Calculated properties

Compound & Symmetry & Theory & Heat of formation [eV/atom] \\
\hline
tetragonal KMgP & P4/nmm, No. 129 & r2SCAN & -0.81 \\
cubic NaZrMnH$_6$ & F$\bar{4}$3m, No. 216 & r2SCAN & -0.34 \\
ThIBr & P63/mmc & rev-vdW-DF2 & -1.28 \\
orthorhombic rubidium zirconate & Cmc2$_1$, No. 36 & r2SCAN & -2.67 \\